[DFT (r2SCAN)] trigonal InGa5AsSb5 (space group P3m1), [0001] axis strained by +2.4%, remaining dimensions unchanged: strain energy per atom = 5.518 meV/atom, axial stress under uniaxial loading (tensile positive) = 2.540 GPa